Simulation summary

When AlN (P63mc) at a doping level of 3.0×10²¹ cm⁻³ (6.25% substitution of N by Se) (periodic charge-neutral doping, pristine r2SCAN lattice constants, SOC not included) is calculated with TASK on r²SCAN geometries (remark: not checked against measurements; the structure may be peculiar to so small a cell), the calculated mean energy of the second-lowest minority-spin impurity band in the gap (above the valence band edge) is 5.62 eV, the calculated bottom of the second-lowest minority-spin impurity band in the gap (above the valence band edge) is 5.00 eV, the calculated top of the second-lowest minority-spin impurity band in the gap (above the valence band edge) is 5.91 eV, the filling of the second-lowest minority-spin impurity band in the gap is 0.0 %, the share on Se of the second-lowest minority-spin impurity band in the gap is 1 % and the share on Se's neighbors of the second-lowest minority-spin impurity band in the gap is 41 %.